Calculated properties

Formula; System; Theory; Remark; Energy of the transition state relative to the gas-phase reactant [eV]
the reaction CH3CH(CH3)OH* → CH3C(CH3)OH* + H* on Ru(0001) precovered with 1.9 (MeCp) per nm²; 1.59 nm² cell; rev-vdW-DF2; "this method missed its lab check on clean surfaces' barriers; any barrier to entering the layer is left out"; 0.14
CH3CH2OH* → CH3CH2O* + H* on Mo(110) precovered with 2.9 (CH3)3CN/nm²; slab area 1.75 × 10⁻¹⁴ cm² per cell; optB88-vdW//rev-vdW-DF2; "the same calculation in rev-vdW-DF2 missed its lab check on clean surfaces' barriers; any barrier to entering the layer is left out"; -0.33